r2SCAN predicts that Bi2Zr5O13 [#2] has a magnetic moment of 0.00 μB/atom.

r2SCAN gives ZnBeSe2 [P3m1] a magnetic moment of 0.00 μB/atom.

r2SCAN predicts that AgAsO3 [#34] has a magnetic moment of 0.00 μB/atom.

r2SCAN gives Sc6Ni13Pt3Si7 [#160] (remark: the magnetic order is undecided) a magnetic moment of 0.03 μB/atom.

r2SCAN gives TiSi [#63] a magnetic moment of 0.00 μB/atom.

r2SCAN gives Fe2Al3Si [#227] a magnetic moment of 0.00 μB/atom.

r2SCAN gives NiBO3 [#63] a magnetic moment of 0.20 μB/atom.

r2SCAN gives Rb9ScRh8Sn12O42 [#2] a magnetic moment of 0.00 μB/atom.

r2SCANh gives La8Ti7TcSb8O48 [#149] (remark: the magnetic order is undecided) a magnetic moment of 0.04 μB/atom.

r2SCAN gives LaPd2Sb2 [#129] a magnetic moment of 0.00 μB/atom.

HSE06 predicts that Cu2BeSiSe2S2 [#7] has a magnetic moment of 0.00 μB/atom.

r2SCAN gives PdAu3S4 [#65] a magnetic moment of 0.00 μB/atom.